Computed values

| Compound | System | Theory | Remark | Momentum-transfer cross section (at 100 eV) [Å²] | Momentum-transfer cross section (at 300 eV) [Å²] | Momentum-transfer cross section (at 1000 eV) [Å²] | Momentum-transfer cross section (at 3000 eV) [Å²] |
|---|---|---|---|---|---|---|---|
| free pair of neutral nickel and cadmium atoms | CM-frame energies, classical scattering off the repulsive wall of the lowest electronic state found | scalar-relativistic ωB97M-V | not checked against measurements | 4.31 | 2.69 | 1.45 | 0.784 |
| an isolated pair of neutral Hg and Bi atoms | lowest electronic state found, classical scattering by the repulsive part of the potential, by centre-of-mass energy | scalar-relativistic Hartree-Fock | not checked against measurements | 6.40 | 4.28 | 2.53 | 1.45 |
| free pair of neutral sodium and cadmium atoms | CM-frame energies, classical scattering off the repulsive wall of the lowest electronic state found | scalar-relativistic MP2 | not checked against measurements | 3.60 | 2.12 | 1.03 | 0.490 |
| free pair of neutral lithium and cobalt atoms | CM-frame energies, classical scattering off the repulsive wall of the lowest electronic state found | scalar-relativistic PBE0 | not checked against measurements | 1.42 | 0.724 | 0.298 | 0.115 |
| free pair of neutral phosphorus and palladium atoms | CM-frame energies, classical scattering off the repulsive wall of the lowest electronic state found | scalar-relativistic ωB97M-V | not checked against measurements | 3.62 | 2.30 | 1.19 | 0.575 |
| free pair of neutral fluorine and gold atoms | CM-frame energies, classical scattering off the repulsive wall of the lowest electronic state found | scalar-relativistic PBE0 | not checked against measurements | 3.20 | 1.98 | 1.04 | 0.510 |
| free pair of neutral carbon and krypton atoms | CM-frame energies, classical scattering off the repulsive wall of the lowest electronic state found | scalar-relativistic Hartree-Fock | not checked against measurements | 2.62 | 1.44 | 0.634 | 0.268 |
| free pair of neutral aluminum and tellurium atoms | CM-frame energies, classical scattering off the repulsive wall of the lowest electronic state found | scalar-relativistic PBE0 | not checked against measurements | 4.00 | 2.37 | 1.21 | 0.571 |